Calculated properties

One Ne atom in a-SiO₂ (normal density, bond-switching model) (site of lowest insertion energy in one supercell, nearest atom of the unperturbed glass 3.11 Å from its center, tightest contact Ne–O 3.11 Å, thermal motion neglected) was studied in r²SCAN+rVV10 (remark: the glass is a bond-switching model), where its highest harmonic normal-mode frequency of the gas species with the glass network fixed equals 50 cm^-1.